- TaPd3Au2 (#65): r2SCAN (remark: metallic, and in good metals electrons carry most of the heat) bulk over shear modulus 2.76, longitudinal sound speed 4.29 km/s, transverse sound speed 2.12 km/s, mean sound speed 2.38 km/s, Debye temperature 281 K, minimum lattice thermal conductivity 0.75 W/(m K)
- YSc2Cu4Ge4 (Immm): r2SCAN (remark: metallic, and in good metals electrons carry most of the heat) bulk over shear modulus 1.53, longitudinal sound speed 5.66 km/s, transverse sound speed 3.34 km/s, mean sound speed 3.70 km/s, Debye temperature 435 K, minimum lattice thermal conductivity 1.1 W/(m K)